{"compound": "CoPt2Si6", "space_group": "Immm", "method": "MACE-MPA-0 (machine-learned potential)", "cell volume per atom [Å³ per atom]": 15.2}